DFT results

1. InGaZnO4 quenched into the amorphous state at 270 K ps⁻¹, O atom (bonded to 3 Ga; 2.93 Å from the defect) at an O vacancy (charge +2; the missing O was bonded to 1 Ga and 2 Zn; nearest metals Zn at 2.2 Å, Zn at 2.4 Å, Ga at 2.5 Å, Ga at 2.7 Å and Ga at 2.7 Å): r2SCAN (remark: such values missed their lab check; a learned potential made the glass; includes a lasting rearrangement of the glass) NQCC C_Q for ¹⁷O 6.51 MHz, asymmetry ηQ of the quadrupole coupling tensor 0.68